DFT results

Fe<sub>2</sub>Co<sub>3</sub>Mn<sub>4</sub> in C2/m; PBEsol (remark: doubtful); net magnetization 0.01 Bohr magnetons per atom
FePO<sub>4</sub> (iron phosphate) in C2; LC-ωPBE; net magnetization 0.00 Bohr magnetons per atom